Computed values

| crystal | case | method | remark | reverse barrier height measured from the adsorbed product state [eV] |
|---|---|---|---|---|
| a-SiO2 (4.1 Si-CH3/nm²) | etch step (*O)3Si(CH3) + HF(g) + NH3(g) → (*O)3SiF + CH4(g) + NH3(g) (HF replacing CH3, with NH3 as the proton's relay), at the Si that starts bonded to O at 1.61, O at 1.64, O at 1.66 and C at 1.84 Å, whose 1.84 Å bond breaks, 1.45 nm² cell | HSE06-D3(BJ)//r2SCAN+rVV10 | r2SCAN+rVV10 missed its lab check on barriers; a higher saddle may lie on the way; may include the release of crowding strain; one patch of a glass that a learned potential made; one site of one small amorphous model; the saddle covers only a later part of the step; the saddle covers only part of the step | 2.63 |